DFT results

Ca2 Cu1 Mg2 Se5 [Imm2]
functional: DFT (PBEsol)
remark: doubtful: the cell and its end members may not have kept one structure
excess enthalpy over a mechanical mixture of Immm Mg4CuSe5 and Immm Ca4CuSe5: 23.89 meV atom⁻¹